Calculated properties

crystal & system & functional & remark & O 1s XPS binding energy shift (initial-state approximation) referenced to the mean of all O sites in the defect-free film [eV] & initial-state contribution to the O 1s binding energy shift, referenced to the same atom with no defect present [eV] \\
\hline
low-density amorphous structure of InGaZnO$_4$ at 5.53 grams per cubic centimetre & O atom (bonded to 1 In and 2 Ga; 3.84 Å from the defect) at interstitial H (charge -1; as a hydroxyl; nearest metals Zn at 2.3 Å, In at 2.6 Å, Zn at 2.9 Å, In at 2.9 Å and Ga at 2.9 Å) & DFT-r2SCAN & not checked against measurements; a learned potential made the glass; metals trap two of the electrons, and in HSE06 such forms are almost never as stable as charge +1; without the cell's charged background, about 0.2 eV higher per unit of positive charge; with the core hole its sign may differ & 1.03 & 0.28 \\